Computed values

crystal	system	functional	quadrupole coupling eQVzz/h of ²⁷Al [MHz]	field-gradient asymmetry η	net spin on the atom (in its Voronoi cell) [electrons]
wurtzite AlN	Ti on the Al site (TiAl), charge -1, spin 1, about C3v symmetry, nucleus: Al with 4 N at 1.89 to 1.93 Å, 4.73 Å from the atom with the most spin	HSE06 hybrid DFT	2.39	0.00	0.001